DFT results

Task: estimate the r2SCAN-D4//ωB97X-D3(BJ) result for the gas-phase dissociative ionization e⁻ + SiOI → SiO⁺ + I + 2 e⁻ (remark: not checked against measurements).
Answer: thermodynamic energy threshold E_thr at 0 K 12.25 eV

Q: What does r2SCAN ΔSCF on r2SCAN+rVV10 geometries give for a C atom (bonded to 3 H and In; one of 2 alike) of intact adsorbed InMe3 on Mo(110) (clean surface) (θ = 0.89 nm⁻²) (remark: not checked against measurements; partly dissociated, with a bond stretched by over 18%; at best metastable, as a reacted form is lower)?
A: The ΔBE(C 1s) vs. C bonded to 3 H and In in InMe3(g) (adsorbate-free surface work function added) is -1.78 eV, the initial-state part of the C 1s shift (relative to C bonded to 3 H and In in gaseous InMe3, after adding the adsorbate-free surface's work function) is 0.54 eV and the final-state (screening) part of the C 1s shift (relative to C bonded to 3 H and In in gaseous InMe3, after adding the adsorbate-free surface's work function) is -2.32 eV.